{"compound": "[Zr(SO3)(OH)2(H2O)4](aq)", "system": "dodecahedral, singlet, ligand bound by 2 O; ligand, in any protonation state: sulfite", "method": "B3LYP-D4/C-PCM with no outer waters", "shortest bond length from Zr to the ligand's O [Å]": 2.198, "longest bond length from Zr to the ligand's O [Å]": 2.241, "shortest bond length from Zr to hydroxide [Å]": 2.029, "longest bond length from Zr to hydroxide [Å]": 2.046, "shortest bond length from Zr to water [Å]": 2.350, "longest bond length from Zr to water [Å]": 2.395}